Ca2Sn3O8 (calcium tin oxide) [#166] was studied in r2SCAN+rVV10, where its density equals 5.23 g/cm³, its energy above competing phases equals 43 meV/atom and its cohesive energy equals 5.28 eV/atom. Ba2SrUO6 (barium strontium uranium oxide) [#14] was studied in r2SCAN+rVV10, where its density equals 6.72 g/cm³, its energy above competing phases equals -33 meV/atom and its cohesive energy equals 6.34 eV/atom. Within DFT (r2SCAN), Mg15Hf48FeN16 [Fmm2] is found to have a density of 10.85 g/cm³, an energy above competing phases of 103 meV/atom, a cohesive energy of 5.90 eV/atom and a states at Fermi level of 0.52 per eV per atom. Within DFT (r2SCAN), SrSe2O5 [P-1] is found to have a density of 4.21 g/cm³, an energy above competing phases of -20 meV/atom and a cohesive energy of 4.21 eV/atom. the Sc-Zr-Bi compound ScZr2Bi [#63] was studied in DFT (r2SCAN), where its density equals 7.43 g/cm³, its energy above competing phases equals -25 meV/atom, its cohesive energy equals 4.88 eV/atom and its states at Fermi level equals 0.92 per eV per atom. In31GeN32 [Pm-3m] was studied in DFT (r2SCAN), where its density equals 8.41 g/cm³, its energy above competing phases equals 191 meV/atom, its cohesive energy equals 3.53 eV/atom and its states at Fermi level equals 0.04 per eV per atom. Within DFT (r2SCAN), tetragonal scheelite bismuth vanadate [#88] is found to have a density of 7.05 g/cm³, an energy above competing phases of -66 meV/atom and a cohesive energy of 5.15 eV/atom. When BiVO4 (pucherite, Pbcn) is measured, the density is 6.57 g/cm³ (calculated from X-ray cell). Within r2SCAN+rVV10, Ti4Zn2N (titanium zinc nitride) [#227] is found to have a density of 5.84 g/cm³, an energy above competing phases of 81 meV/atom, a cohesive energy of 4.71 eV/atom and a states at Fermi level of 0.70 per eV per atom. Within r2SCAN+rVV10, YAgTe2 [C2/m] is found to have a density of 6.18 g/cm³, an energy above competing phases of 10 meV/atom and a cohesive energy of 4.20 eV/atom. When YAgTe2 (trigonal, CuScS2 type, P3m1) is measured, the density is 6.6 g/cm³ (X-ray). the Li-Mg-Ga compound LiMgGa2 [#216] was studied in r2SCAN+rVV10, where its density equals 4.12 g/cm³, its energy above competing phases equals 181 meV/atom, its cohesive energy equals 2.47 eV/atom and its states at Fermi level equals 0.44 per eV per atom. Within DFT (r2SCAN), ZrAu2 [I4/mmm] is found to have a density of 14.32 g/cm³, an energy above competing phases of -36 meV/atom, a cohesive energy of 4.79 eV/atom and a states at Fermi level of 0.34 per eV per atom. Within DFT (r2SCAN), TiMoAs2 (titanium molybdenum arsenide) [#26] is found to have a density of 7.30 g/cm³, an energy above competing phases of 25 meV/atom, a cohesive energy of 4.67 eV/atom and a states at Fermi level of 0.36 per eV per atom. Within DFT (r2SCAN), CuC4NH3I [#2] is found to have a density of 3.15 g/cm³, an energy above competing phases of 187 meV/atom and a cohesive energy of 4.78 eV/atom. Y2Hf2N3 (yttrium hafnium nitride) [#166] was studied in DFT (r2SCAN), where its density equals 9.14 g/cm³, its energy above competing phases equals 40 meV/atom, its cohesive energy equals 6.72 eV/atom and its states at Fermi level equals 0.32 per eV per atom. Within DFT (r2SCAN), Zn2GeAs4 [#62] is found to have a density of 5.50 g/cm³, an energy above competing phases of 59 meV/atom and a cohesive energy of 2.78 eV/atom. YCuGe [P63/mmc] was studied in DFT (r2SCAN), where its density equals 6.51 g/cm³, its energy above competing phases equals -61 meV/atom, its cohesive energy equals 4.74 eV/atom and its states at Fermi level equals 0.31 per eV per atom. Within r2SCAN+rVV10, 1T-TiS2 [P-3m1] is found to have a density of 3.22 g/cm³, an energy above competing phases of -28 meV/atom and a cohesive energy of 5.19 eV/atom. As measured, it has a density of 3.22 g/cm³ (293 K) and a cohesive energy of 4.94 eV per atom (heats of formation). Ti2HgN (titanium mercury nitride) [#194] was studied in DFT (r2SCAN), where its density equals 9.10 g/cm³, its energy above competing phases equals -34 meV/atom, its cohesive energy equals 4.79 eV/atom and its states at Fermi level equals 0.46 per eV per atom. Within DFT (r2SCAN), CaEu4O5 (calcium europium oxide) [#87] is found to have a density of 7.71 g/cm³, an energy above competing phases of 24 meV/atom, a cohesive energy of 5.55 eV/atom and a states at Fermi level of 0.40 per eV per atom. SnHg2SiAs4 [#82] was studied in r2SCAN+rVV10, where its density equals 6.80 g/cm³, its energy above competing phases equals 31 meV/atom, its cohesive energy equals 2.79 eV/atom and its states at Fermi level equals 0.00 per eV per atom. Tb3WO9B [#173] was studied in DFT (r2SCAN), where its density equals 8.11 g/cm³ and its energy above competing phases equals 3 meV/atom. Cu16Cd7PtO32 (copper cadmium platinum oxide) [#82] was studied in r2SCAN+U, where its density equals 7.02 g/cm³, its energy above competing phases equals 56 meV/atom and its states at Fermi level equals 0.12 per eV per atom. Within r2SCAN+U, Na2CeMnO4 (sodium cerium manganese oxide) [#10] is found to have a density of 4.78 g/cm³ and an energy above competing phases of 30 meV/atom. Zn2Ga2S5 [R3m] was studied in r2SCAN+rVV10, where its density equals 4.07 g/cm³, its energy above competing phases equals 139 meV/atom and its cohesive energy equals 3.53 eV/atom. Within r2SCAN+rVV10, Sr2SiS4 [#11] is found to have a density of 3.26 g/cm³, an energy above competing phases of -65 meV/atom and a cohesive energy of 4.83 eV/atom. As measured, it has a density of 3.23 g/cm³ (monoclinic, X-ray density). Within optB86b-vdW, BiLaOSe2 [#129] is found to have a density of 6.93 g/cm³ and an energy above competing phases of 7 meV/atom. MgCd4Te5 (magnesium cadmium telluride) [#119] was studied in r2SCAN+rVV10, where its density equals 5.37 g/cm³, its energy above competing phases equals 1 meV/atom and its cohesive energy equals 2.58 eV/atom. Ti3SiN [Cmcm] was studied in DFT (r2SCAN), where its density equals 4.74 g/cm³, its energy above competing phases equals -37 meV/atom, its cohesive energy equals 5.98 eV/atom and its states at Fermi level equals 0.46 per eV per atom. Within DFT (r2SCAN), Sr3MoN4 (strontium molybdenum nitride) [#61] is found to have a density of 4.67 g/cm³, an energy above competing phases of -65 meV/atom and a cohesive energy of 4.89 eV/atom. half-Heusler SnPdZr was studied in r2SCAN+rVV10, where its density equals 8.26 g/cm³, its energy above competing phases equals -143 meV/atom and its cohesive energy equals 5.50 eV/atom. Measurements on SnPdZr (F-43m) find a density of 8.32 g/cm³ (AgAsMg type, powder, X-ray density). ZnNdSbO [#129] was studied in hybrid DFT (HSE06), where its density equals 6.91 g/cm³ and its energy above competing phases equals -54 meV/atom. Within DFT (r2SCAN), the Ba-Sr-Ni compound BaSrNi [#12] is found to have a density of 3.82 g/cm³, an energy above competing phases of 30 meV/atom, a cohesive energy of 2.83 eV/atom and a states at Fermi level of 0.68 per eV per atom.